* SnGeC14 (space group P-4m2), -1% biaxial strain in the (001) plane: GFN1-xTB (tight binding) calculated band gap 3.5 eV